First-principles data

1. Bi<sub>2</sub>MnCrO<sub>6</sub> (P1): r2SCAN+U bismuth 6s occupation number per atom 1.8, occupied Bi 6s band center relative to the valence band maximum -9.16 eV, bismuth 6p occupation number per atom 1.3, occupied Bi 6p band center relative to the valence band maximum -4.48 eV, manganese 3d occupation number per atom 4.9, occupied Mn 3d band center relative to the valence band maximum -4.06 eV
2. Na<sub>2</sub>BCl<sub>5</sub> (Cm): r2SCAN+rVV10 electron effective mass m<sub>n</sub>* (density of states) 11 m₀, CB effective density of states at room temperature 9.8e+20 cm⁻³, spacing of the two lowest CBs 1.15 eV, hole effective mass 11 m₀, hole DOS effective mass 13 m₀, effective density of states at the valence band edge at room temperature 1.2e+21 cm⁻³
3. Hf<sub>2</sub>Cr<sub>2</sub>Si<sub>2</sub>C (C2/m): r²SCAN net magnetic moment μ 0.0 Bohr magnetons per atom
4. Ir<sub>2</sub>Zn<sub>5</sub> (C2/c): r²SCAN D(E<sub>F</sub>) 0.20 per eV per atom
5. BaAu<sub>3</sub>Si (R3m): r²SCAN formation enthalpy -0.6 eV per atom
6. Sr<sub>6</sub>Au<sub>5</sub> (Immm): r²SCAN unscreened plasma frequency 3.33 eV, Fermi-surface rms average of v<sub>F</sub> 4.23 ×10⁵ m/s, product of resistivity and mean free path 20.0 ×10⁻¹⁶ Ω m², lowest plasma frequency ω<sub>p</sub> 2.82 eV, maximum Drude plasma frequency 3.89 eV, resistivity scaling figure of merit ρλ for the best axis 16.4 ×10⁻¹⁶ Ω m²
7. PbS (I4/mmm): r2SCAN + spin-orbit coupling spin-splitting energy ΔE (VB) 0.00 meV, k-linear spin-splitting coefficient of the valence band 0.00 eV Å, conduction-band spin splitting 0.00 meV, coefficient α of the linear-in-k spin splitting in the conduction band 0.00 eV Å
8. Hf<sub>2</sub>RhGe<sub>2</sub> (C2/m): r²SCAN interband part of Im ε(ω) at a photon energy of 0.5 eV 52, interband part of Im ε(ω) at a photon energy of 0.75 eV 30, interband part of Im ε(ω) at a photon energy of 1 eV 24, interband part of Im ε(ω) at a photon energy of 1.25 eV 22, interband part of Im ε(ω) at a photon energy of 1.5 eV 21, interband part of Im ε(ω) at a photon energy of 2 eV 21
9. La2NiGa6 (Fm-3m): r²SCAN electric field gradient V<sub>zz</sub> at La 0.00 ×10²¹ V/m², electric field gradient V<sub>zz</sub> at Ni 0.00 ×10²¹ V/m², electric field gradient V<sub>zz</sub> at Ga 0.44 ×10²¹ V/m², Ga quadrupolar asymmetry parameter η<sub>Q</sub> 0.00, absolute value of the nuclear quadrupole coupling constant of gallium 1.82 MHz, highest pure quadrupole resonance frequency of gallium 0.912 MHz
10. SrNi<sub>2</sub>Ga<sub>2</sub> (I4/mmm): r²SCAN spectral width of the indefinite-permittivity range 0.00 eV, average imaginary part of the interband relative permittivity (800–2500 nm) 19
11. YIr2Al4 (Pnma): r²SCAN orbital-resolved DOS at E<sub>F</sub> for Y 4d (eV⁻¹ per Y atom) 0.78, orbital-resolved DOS at E<sub>F</sub> for Ir 5d (eV⁻¹ per Ir atom) 0.46, orbital-resolved DOS at E<sub>F</sub> for Al 3p (eV⁻¹ per Al atom) 0.36
12. Y<sub>2</sub>Pt<sub>12</sub>Si<sub>7</sub> (P-3): r²SCAN unscreened Drude plasma frequency ħω_p 2.37 eV, minimum unscreened plasma energy over polarizations 1.92 eV, lowest plasmon excitation energy 19.12 eV, plasmonic figure of merit −ε′/ε″ at 633 nm 0.07, solar absorptance α<sub>s</sub> (opaque) 45 %, visible light transmission (VLT) through a 10 nm film 30 %